amorphous Ge35Sb31Se25S9 was studied in r2SCAN+rVV10 (remark: a learned potential made the glass), where its density equals 5.10 g/cm³.
Within r2SCAN+rVV10, a-Zr-Ta-O (cation ratio Zr:Ta = 59:41) (remark: a learned potential made the glass) is found to have a density of 6.640 g/cm³, a Young's modulus of 124.235 GPa, a mean coordination of the cations of 6.313, a mean bond length of 2.080 Å and a formation energy of -3.386 eV/atom.
Within r2SCAN+rVV10, amorphous arsenic-antimony-tellurium (22 at.% As, 39 at.% Sb and 39 at.% Te) (remark: a learned potential made the glass) is found to have a density of 5.791 g/cm³, a Young's modulus of 23.833 GPa, a mean coordination of 2.767, a mean bond length of 2.800 Å and a formation energy of 0.058 eV/atom.
amorphous Zn56Ga44 oxide was studied in r2SCAN+rVV10 (remark: a learned potential made the glass), where its density equals 5.363 g/cm³, its Young's modulus equals 96.496 GPa, its mean coordination of the cations equals 4.324, its mean bond length equals 1.937 Å and its formation energy equals -1.776 eV/atom.
Within r2SCAN+rVV10, a-La-Ge-Te-O (cation ratio La:Ge:Te = 36:9:55) (remark: a learned potential made the glass) is found to have a density of 5.53 g/cm³.
Within DFT-r2SCAN, amorphous iron-boron-phosphorus (71 at.% Fe, 21 at.% B and 8 at.% P) (remark: a learned potential made the glass) is found to have a density of 7.058 g/cm³, a mean coordination of 11.935, a mean bond length of 2.457 Å and a formation energy of -0.053 eV/atom.
amorphous Ta42Si31Al27 oxide was studied in a learned potential, where its density equals 4.421 g/cm³, its number density equals 65.366 atoms/nm³ and its mean coordination of the cations equals 4.550.
Within r2SCAN+rVV10, amorphous germanium-arsenic-tellurium-selenium (20 at.% Ge, 20 at.% As, 27 at.% Te and 33 at.% Se) (remark: a learned potential made the glass) is found to have a density of 4.74 g/cm³.